HSE06+rVV10 on r2SCAN+rVV10 geometries gives one rhenium atom on a suspended hexagonal BN single layer with a four-atom nanopore centred on a missing B site, its three neighbours also missing (remark: the same calculation in r2SCAN+rVV10 missed its lab check) an energy relative to an adatom on the pristine sheet (at its deepest site) of -3.44 eV.
RPBE on r2SCAN+rVV10 geometries gives single Re atom on freestanding 1H-MoS2 monolayer with an S divacancy formed by removing the top and bottom S atoms of one column (remark: the same calculation in r2SCAN+rVV10 missed its lab check) an energy relative to an adatom on the pristine sheet (at its deepest site) of -2.50 eV and an energy relative to an adatom on the pristine sheet (at the transition state for passing through) of -0.07 eV.
rev-vdW-DF2 on r2SCAN+rVV10 geometries gives single Re atom on free-standing graphene with a six-atom vacancy (one ring removed) whose 6 edge atoms are each terminated by one F (remark: the same calculation in r2SCAN+rVV10 missed its lab check) an energy relative to an adatom on the pristine sheet (at the transition state for passing through) of 0.49 eV.